DFT results

Crystal; System; Theory; E(ε) − E(0) [meV/atom]; Average in-plane stress (tensile positive) [N/m]
Al1 N2 P1; nanosheet, under an in-plane biaxial strain of +0.8%; DFT (PBE); 1.932; 2.367